| Compound | Symmetry | Case | Theory | Remark | Result |
|---|---|---|---|---|---|
| Co₃NiCu₆ | C2, #5 | - | SevenNet-0 (machine-learned potential) | - | volume 11.3 Å³ per atom |
| YRuRh₂C | Cmmm, #65 | - | DFT-LDA | - | density of states within about 0.4 eV of the Fermi level 0.555 states/eV per atom |
| Ir₂CoNi | I4/mmm, #139 | Zn_Co, 20% Zn | HISS | doubtful: the cells may be in different spin or electronic states, so their differences needn't come from the stated change | density of states within about 0.4 eV of the Fermi level 0.388 states/eV per atom; spin polarisation near the Fermi level -30.84 %; net spin moment of the cell 24.31 μB |
| CaIr₂B₂(010) surface | Fddd, #70 | 9.2 Å film | r²SCAN | - | mean distance to the nearest neighbour 2.201 Å; distance between the film's outermost nuclei 7.740 Å; shortest distance between two atoms 1.969 Å |
| Sc₄TiIn₅(110) surface | P4/mmm, #123 | 8.8 Å film | r²SCAN | doubtful | surface energy 1.07 J/m² |
| In₂SSe₂ | - | Te_Se (site 1 of 2) in a sheet, 1 in 8 | HISS | - | theoretical widest gap near the Fermi level 2.313 eV; theoretical gap between filled and empty levels 2.313 eV |
| FeGa | R3̄m, #166 | - | PBEsol+DMFT | - | largest lasting moment of a d shell in the paramagnet 1.635 μB; largest instantaneous moment of a d shell 2.237 μB |
| BAl₄PSb₂As₂ | Pm, #6 | - | LAK | doubtful: it includes the strain energy of another functional's geometry | formation energy -0.20 eV per atom |
| TiCu2Al | Fm-3m | (110) surface, 4.2 Å film | GGA-PBEsol | - | density of states within about 0.2 eV of the Fermi level 0.885 states/eV per atom |
| Zr₂Rh₂SbAs | P4̄m2, #115 | - | HSE | - | volume 19.5 Å³ per atom |
| Sn₂Se₃ | Cc, #9 | - | r²SCAN | - | lattice constant a 7.596 Å; lattice constant b 11.86 Å; lattice constant c 7.856 Å |
| KCl2F | P4/mmm | - | r²SCAN | - | electron effective mass 0.57 electron masses |
| ZrVNi | Amm2, #38 | neutral v_Zr (next to 5 Ni, 7 V and 4 Zr), 36-atom cell | r²SCAN | - | mean outward shift of the defect site's first shell of neighbours -0.009 Å; largest shift of a host atom 0.456 Å |
| CeCr₂CSi₂ | P4/mmm, #123 | neutral Cᵢ, 24-atom cell, from the pure elements | AM05 | doubtful: it includes the strain energy of another functional's geometry | formation energy 2.73 eV |
| CsHO(100) surface | Pnma, #62 | 11.0 Å film | HISS+SOC | - | electron affinity 0.57 eV |
| CrAl | Pnma, #62 | - | GGA-PBEsol | doubtful | largest spin moment on one atom 0.216 μB |
| CuSn₂SeS₃ | R3̄m, #166 | neutral V_S, 28-atom cell, from the pure elements | r2SCAN+D3(BJ)-ATM | - | formation energy 1.55 eV |
| In₇GaSe₆S₂ | P1, #1 | neutral Gaᵢ, 32-atom cell, from the pure elements | HSE06+D3(BJ) | doubtful: it includes the strain energy of another functional's geometry | formation energy 1.67 eV |
| Mg₂GaAl₂ | P2/m, #10 | - | r²SCAN | - | formation energy -0.01 eV per atom |
| YInSe₂ | R3̄m, #166 | Sn_Y, 1 in 7 | MACE-MPA-0 (machine-learned potential) | - | substitution energy 3.82 eV |
| K₃NbSe₂Te₂ | Fmm2, #42 | Bi_Te, 1 in 8 | GGA-PBEsol | - | net spin moment of the cell 1 μB; largest spin moment on one atom 0.297 μB |
| Ca₃Pt₂Ga₉ | C2/m, #12 | - | r²SCAN | - | lattice constant a 13.16 Å; lattice constant b 9.944 Å; lattice constant c 4.250 Å |
| CoNiAs | Pnma | (010) surface, 7.0 Å film | GGA-PBEsol | - | density of states within about 0.2 eV of the Fermi level 0.762 states/eV per atom |
| Zr₂TiAu | P4/mmm, #123 | - | EAM (force field) | - | lowest optical phonon at the zone centre (negative if imaginary) 69.85 cm⁻¹ |